Calculated properties

According to r²SCAN, trigonal SrCaNI (space group P-3m1, #164) (remark: without LO-TO splitting) has a highest zone-center phonon frequency of 444 cm⁻¹.
According to r²SCAN, TiW (space group Fd-3m) has a density of states within about 0.2 eV of the Fermi level of 1.390 states/eV per atom and a mean Fermi velocity of 4.243 10⁵ m/s.
According to HSE, cubic YZrF6 (space group Fm-3m, #225) has a volume of 19.6 Å³ per atom.
At the HSE level, AgIrCuAl3 (space group P2/m) (on the lattice of RuIrCuAl3) shows a calculated band gap of 0.00 eV.
According to GGA-PBEsol, hexagonal TiCo5 (space group P-62m, #189) has an elastic constant C13 of 133.7 GPa, an elastic constant C33 of 444.7 GPa, an elastic constant C44 of 93.68 GPa, a largest spin moment on one atom of 1.238 μB, a Poisson's ratio (Hill average) of 0.314 and a longitudinal speed of sound in a polycrystal of 6.358 km/s.
According to GGA-PBEsol, monoclinic Zn2Zr3O8 (space group C2/m, #12) has a volume of 12.6 Å³ per atom.
At the GGA-PBEsol level, orthorhombic NaO2Cl (space group Cmcm, #63) (remark: without LO-TO splitting) shows a highest zone-center phonon frequency of 817 cm⁻¹.
At the PET-OMAD-S (machine-learned potential) level, orthorhombic ordered Sn0.625Si0.375 (space group Amm2, #38) shows a formation energy of 0.13 eV per atom.